First-principles data

We ran DFT (PBEsol) on α-NaOH and found that its electron effective mass is 0.47 m0.
When MgZnO2 (space group P3m1, no. 156) (biaxial ε∥ = -1%, (0001) plane) is calculated with rigid-ion Morse (force field) (remark: without LO-TO splitting), the top zone-centre optical mode is 646 1/cm.